formula  space group  system  functional  remark  formation energy [eV]
Ti3CAsN  P-3m1  neutral N-on-As antisite, 48-atom cell, from the pure elements  DFT (PBEsol)  -  0.57
rhombohedral ZnHf₂C  #166  neutral Hf vacancy (V(Hf)), 28-atom simulation cell, with respect to the elemental phases  r2SCAN meta-GGA  -  4.97
tetragonal SnZn₂Se₄  #111  neutral Sn self-interstitial (Snᵢ), 28-atom simulation cell, with respect to the elemental phases  LAK  doubtful: it includes the strain energy of another functional's geometry  3.39
HMnNiO3  Cmc21  neutral Mn vacancy, 24-atom cell, from the pure elements  GAM  doubtful: it includes the strain energy of another functional's geometry  5.36
VW3N4  Pmm2  neutral W vacancy (site 2 of 3), 32-atom cell, from the pure elements  r2SCAN+SOC  -  -2.36
In2Ga2Al3Sb7  P1  neutral In vacancy (site 1 of 2), 28-atom cell, from the pure elements  DFT (PBEsol)  -  2.27
orthorhombic LiH₂AsOF₆  #74  neutral F vacancy (V(F)) (site 1 of 2), 44-atom simulation cell, with respect to the elemental phases  SevenNet-0 (machine-learned potential)  -  3.22
tetragonal AlZn₄Au₃Ca₂  #115  neutral Al on the Au site (Al(Au)) (8-fold site), 30-atom simulation cell, with respect to the elemental phases  PET-MAD-S 1.6 (machine-learned potential)  -  0.32
monoclinic RbH₄VO₂F₄  #15  neutral H self-interstitial (Hᵢ), 24-atom simulation cell, with respect to the elemental phases  HSE06 hybrid DFT  doubtful: it includes the strain energy of another functional's geometry  1.79
GaAl4P2As3  R3m  neutral P-on-As antisite (site 2 of 3), 70-atom cell, from the pure elements  r2SCAN+D4  -  -0.26
hexagonal Rh₃Y₂Si  #194  neutral Rh vacancy (V(Rh)), 36-atom simulation cell, with respect to the elemental phases  HSE06 hybrid DFT  doubtful: it includes the strain energy of another functional's geometry  2.86
monoclinic W₃TaS₃Se₅  #8  neutral Ta on the W site (Ta(W)) (next to 1 S and 5 Se), 24-atom simulation cell, with respect to the elemental phases  r2SCAN+rVV10  -  -0.76
monoclinic Ca₄Sr₃Ba₂  #12  neutral Ca vacancy (V(Ca)) (next to 2 Ba, 4 Ca and 6 Sr), 36-atom simulation cell, with respect to the elemental phases  optPBE-vdW  doubtful: it includes the strain energy of another functional's geometry  0.94
monoclinic ZnHg₄Cd₃S₈  #6  neutral Cu at an interstitial site (Cuᵢ), 32-atom simulation cell, with respect to the elemental phases  DFT-LDA  doubtful: it includes the strain energy of another functional's geometry  1.53
hexagonal Mo₄NbTaP₆  #187  neutral Mo on the Ta site (Mo(Ta)), 48-atom simulation cell, with respect to the elemental phases  DFT (PBEsol)  -  0.41
tetragonal GeSi₂  #141  neutral Ge vacancy (V(Ge)), Ge-rich limit, 30-atom supercell  r2SCAN+rVV10  doubtful: it includes the strain energy of another functional's geometry  4.02
monoclinic Al₂GaInN₄  #6  neutral Al vacancy (V(Al)) (site 3 of 4), 32-atom simulation cell, with respect to the elemental phases  MACE-MPA-0 (machine-learned potential)  doubtful: the cell, or its vacuum, may be too small for this result  7.87
cubic AlPdV₆  #200  neutral Pd vacancy (Vac(Pd)), 32-atom simulation cell, with respect to the elemental phases  DFT-LDA  doubtful: it includes the strain energy of another functional's geometry  4.20
rhombohedral Al₂Zn₁₃  #166  neutral Zn vacancy (V(Zn)) (9-fold site), Zn-rich limit, 30-atom supercell  r2SCAN meta-GGA  doubtful: the cells may differ in a second way, such as a distortion that only some of them made, so their differences needn't come from the stated change  0.50
trigonal VPbAsO₆  #149  neutral O vacancy (Vac(O)), 27-atom simulation cell, with respect to the elemental phases  AM05  doubtful: it includes the strain energy of another functional's geometry  2.97
tetragonal Zn₄PdHf  #123  neutral Pd on the Zn site (Pd(Zn)) (8-fold site), 24-atom simulation cell, with respect to the elemental phases  WC  doubtful: it includes the strain energy of another functional's geometry  -0.43
trigonal InIr₂O₆  #162  neutral O vacancy (V(O)), 27-atom simulation cell, with respect to the elemental phases  r2SCAN meta-GGA  -  3.16
triclinic Al₂In₆P₅As₃  #1  neutral As vacancy (V(As)) (next to 1 Al and 3 In), 32-atom simulation cell, with respect to the elemental phases  DFT (PBEsol)  -  2.69
cubic Cu₄AuRh  #216  neutral Au on the Cu site (Au(Cu)), 24-atom simulation cell, with respect to the elemental phases  PET-OMat-S (machine-learned potential)  -  0.53